| formula | space group | case | theory | remark | directionally averaged hole effective mass (harmonic mean) [m_0] |
|---|---|---|---|---|---|
| monoclinic Br$_{6}$SnZr | C2/m, monoclinic | atomically thin sheet, N = 2 layers | rVV10 | doubtful | 0.327 |